At the r2SCAN meta-GGA level, Eu3LiO4 in Pnma, no. 62 shows a perceptual lightness L* of 42, a CIE a* of 6, a b* (CIELAB color) of -1 and a C* value in CIELAB color space of 6.